Computed values

According to r2SCAN+rVV10, Cr(O2)F2 (No. 12) has a formation energy per atom of -1.9 eV/atom.
At the r2SCAN level, BiNp2N2 (No. 139) shows a formation energy per atom of -1.4 eV/atom.
At the r2SCANh level, FeV2O4 (No. 227) shows a formation energy per atom of -2.5 eV/atom.
At the r2SCAN level, Zr4PtSi (No. 124) shows a formation energy per atom of -0.8 eV/atom.
At the r2SCAN+rVV10 level, Cs6Br5 (No. 12) shows a formation energy per atom of -1.8 eV/atom.
According to vdW-DF3-opt2, CdSb (cadmium monoantimonide) (No. 61) has a formation energy per atom of 0.0 eV/atom. When it is measured, the formation enthalpy is -14.4 kJ/mol (298 K).
At the r2SCAN level, Co3CrS4 (No. 8) shows a formation energy per atom of -0.5 eV/atom.
At the r2SCAN level, Cs2RbMnH6 (No. 139) shows a formation energy per atom of -0.2 eV/atom.
At the r2SCAN level, CsK2Np2O7 (No. 11) shows a formation energy per atom of -2.8 eV/atom.
According to r2SCAN, LiPuNS (No. 166) has a formation energy per atom of -1.7 eV/atom.
At the PBE0 level, beta-NbPt3 shows a formation energy per atom of -0.8 eV/atom.
At the PBEsol level, cuprostibite (dicopper antimonide) shows a formation energy per atom of 0.0 eV/atom. In experiments on Cu2Sb (P4/nmm), the formation enthalpy is -11.7 kJ/mol (298 K).